Simulation summary

With r2SCAN+U, we obtain for hexagonal MnZrO3 (#185) a Mn 3d PDOS per atom integrated over occupied states of 5.2, an occupied Mn 3d band center relative to the valence band maximum of -2.54 eV, a Zr 4d PDOS per atom integrated over occupied states of 1.7, an occupied Zr 4d band center relative to the valence band maximum of -4.93 eV, an O 2p PDOS per atom integrated over occupied states of 5.0 and an occupied O 2p band center relative to the valence band maximum of -4.02 eV.

With r2SCAN meta-GGA, we obtain for hexagonal Y3Rh9Sn3As2 (#189) an Im ε_inter at ħω = 3 eV of 14 and an Im ε_inter at ħω = 5 eV of 8.8.

Calculations on orthorhombic LiAg3O2 (#72) with r2SCAN meta-GGA yield a hole eff. mass (c direction) of 0.38 m0, a hole effective mass along the a axis of 0.79 m0 and a m_h* (∥ b) of 3.2 m0.

With r2SCAN+U, we obtain for monoclinic NiMn2(PO4)3 (#5) an O 2p PDOS per atom integrated over occupied states of 5.1 and an occupied O 2p band center relative to the valence band maximum of -3.92 eV.

With r2SCAN meta-GGA, we obtain for tetragonal BaPd3As (#129) an average volume per atom of 20.8 Å^3/atom.

Calculations on monoclinic Cu2ZnTe3 (#9) with r2SCAN+rVV10 yield a nearest-neighbour bond length d(Cu–Te) of 2.52 Å and a nearest-neighbour bond length d(Zn–Te) of 2.61 Å.

With r2SCAN meta-GGA, we obtain for cubic TaMn (#221) a DOS at E_F with SOC of 0.21 per eV per atom and an E_coh with spin-orbit coupling of 5.52 eV atom⁻¹.

Calculations on tetragonal Fe15ZnAl4 (#123) with r2SCAN meta-GGA yield a DOS at E_F of 0.42 per eV per atom.